DFT-r2SCAN predicts that La2Ni2In intermetallic (space group P4/mbm, no. 127) has a density ρ of 7.51 g/cc, a decomposition energy (negative if stable) of 16 meV/atom, a cohesive energy Ec of 4.35 eV/atom and an electronic density of states at the Fermi level N(EF) of 0.68 per eV per atom. DFT-r2SCAN predicts that wolframite-type ScNbO4 (space group P2/c, no. 13) has a mean screening shift of the O 1s core level of 1.35 eV. DFT-r2SCAN predicts that zirconium tantalum boride (ZrTa2B4) (space group Immm, no. 71) has a computed band gap Eg of 0.0 eV. DFT-r2SCAN predicts that indium telluride (In3Te2) (space group R-3m, no. 166) has a root-mean-square Fermi speed ⟨v_F²⟩^(1/2) of 6.91 10⁵ m/s, an unscreened plasma frequency along a of 3.65 eV, a b-axis plasma frequency of 3.65 eV and a ħω_p,c of 3.38 eV.